First-principles data

According to r2SCAN+rVV10, Hf$_2$CuNi$_3$Al$_2$ (space group P$\bar{4}$m2) has an E$_f$ of -0.57 eV atom⁻¹.
According to HSE, LiZrIrSi (space group F$\bar{4}$3m) (remark: doubtful: it includes the strain energy of another functional's geometry) has an E$_f$ of -0.98 eV atom⁻¹.
At the WC level, LaCuAl (space group P$\bar{6}$2m) (remark: doubtful: it includes the strain energy of another functional's geometry) shows an E$_f$ of -0.37 eV atom⁻¹.
According to GGA-PBEsol, Ge$_3$Te (space group P4/mmm) has an E$_f$ of 0.15 eV atom⁻¹.
According to r²SCAN, silver arsenate (Ag$_3$AsO$_4$) (space group P$\bar{4}$3n) has an E$_f$ of -0.75 eV atom⁻¹. Measurements on it find a formation enthalpy of -634 kJ/mol, or -0.821 eV/atom (cubic, 298 K).
At the r²SCAN level, CaZn$_2$Se$_3$ (space group P3m1) shows an E$_f$ of -1.15 eV atom⁻¹.
According to GGA-PBEsol, CaMgO2 (space group P3121) has an E$_f$ of -2.71 eV atom⁻¹.
At the HSE level, InGaB$_2$As$_3$Sb (space group Cm) shows an E$_f$ of 0.05 eV atom⁻¹.